With DFT-r2SCAN, we obtain for a Ga atom (with a share of the trapped electrons; neighbours O at 1.86, 1.86 and 1.88 Å; nearest metal Zn at 2.45 Å; 1.96 Å from the defect) at an O vacancy (charge 0; the missing O was bonded to 1 In, 1 Ga and 1 Zn; nearest metals Zn at 1.3 Å, Ga at 2.0 Å, In at 2.4 Å, Ga at 3.2 Å and Ga at 3.5 Å) in amorphous InGaZnO4 (cooled at 270 K/ps) (remark: a learned potential made the glass) a number of s electrons gained within the atom's sphere on introducing the defect of 0.07.